First-principles data

1. amorphous InGaZnO4 (cooled at 3 K/ps), In atom (neighbours O at 2.06, 2.18, 2.20, 2.27 and 2.29 Å; nearest metal Zn at 2.92 Å; 2.08 Å from the defect) at an O vacancy (charge +1; the missing O was bonded to 2 In and 1 Ga; nearest metals In at 2.0 Å, Ga at 2.0 Å, In at 2.1 Å, Ga at 3.3 Å and Zn at 3.5 Å): DFT-r2SCAN (remark: not checked against measurements; a learned potential made the glass; it may ionize in a larger cell; this method's Ga and In couplings were 30 to 70% too small in two measured radicals; the isotropic part lacks core polarization; this form is never the stable one in HSE06) isotropic ¹¹⁵In hyperfine coupling 854 MHz, principal ¹¹⁵In hyperfine value (smallest in size) 822 MHz, principal ¹¹⁵In hyperfine value (middle in size) 826 MHz, principal ¹¹⁵In hyperfine value (largest in size) 913 MHz